Computed values

Crystal; Theory; Remark; Shortest distance to an Cu atom at the transition state of the lowest-barrier hop [angstrom]; Elevation above the unadsorbed surface's outermost atom at the activated state of the easiest hop [angstrom]; net atomic charge from Bader analysis at the saddle of the easiest hop [e]; Absolute Hirshfeld spin moment of the adatom at the saddle point of the easiest hop [μB]
a single W adatom on Cu(110) under 3% of biaxial tension; r2SCAN+rVV10; functionals disagree on its spin; 2.43; 0.96; 0.31; 2.59
a single Co adatom on one layer of pseudomorphic Cu on Rh(111); PBEsol; the added element's arrangement is assumed; 2.25; 1.58; 0.14; 2.12